First-principles data

* Nb2WSi3C6 in P3m1, As substituting for C (site 1 of 6), 1 in 24: vdW-DF2 substitution energy 2.55 eV
* Ti3Al2 in R-3m, V substituting for Ti (next to 6 Al and 8 Ti), 1 in 21: DFT (PBEsol) substitution energy 0.58 eV
* PSSe₂Y₄ in #10, arsenic incorporated on the phosphorus sublattice, substitution level 1/4: rVV10 (remark: doubtful: it includes the strain energy of another functional's geometry) substitution energy 0.53 eV
* Nb5Ge3 in Fmmm, Be substituting for Ge (10-fold site), 1 in 12: HSE06 hybrid DFT (remark: doubtful: it includes the strain energy of another functional's geometry) substitution energy 1.38 eV
* Ga₅InSr₅ in #187, calcium incorporated on the strontium sublattice (5-fold site), substitution level 1/15: SevenNet-l3i5 (machine-learned potential) substitution energy -0.08 eV
* Ga₃Sc₄Si in #25, indium incorporated on the silicon sublattice, substitution level 1/4: HSE06 hybrid DFT substitution energy 1.21 eV
* AgCaS₄Ta in #63, antimony incorporated on the calcium sublattice, substitution level 1/4: r2SCAN meta-GGA substitution energy 5.65 eV
* Ca₂Ge₃Pd₄Sn in #115, silicon incorporated on the germanium sublattice (4-fold site), substitution level 1/12: r2SCAN+SOC substitution energy 0.01 eV
* Ba₂LaNbO₆ in #12, lead incorporated on the niobium sublattice, substitution level 1/4: r2SCAN meta-GGA substitution energy 9.01 eV
* trigonal lanthanum fluoride, oxygen incorporated on the fluorine sublattice (next to 6 F and 3 La), substitution level 1/54: r2SCAN meta-GGA substitution energy 4.09 eV
* Hf₂Ir in #227, niobium incorporated on the hafnium sublattice (6-fold site), substitution level 1/16: DFT (PBEsol) substitution energy 0.60 eV
* HfZn₃Zr₄ in #123, tantalum incorporated on the zirconium sublattice (next to 4 Hf, 4 Zn and 4 Zr), substitution level 1/16: optB88-vdW (remark: doubtful: it includes the strain energy of another functional's geometry) substitution energy 0.54 eV